First-principles data

crystal, symmetry, case, method, average nearest-neighbor distance [angstrom], distance between the top and bottom atomic planes of the slab [angstrom], shortest nearest-neighbor distance [angstrom]
MgTiN2, "R-3m, no. 166", "(10-10) slab, slab thickness = 6.1 Å", DFT-r2SCAN, 1.945, 5.147, 1.777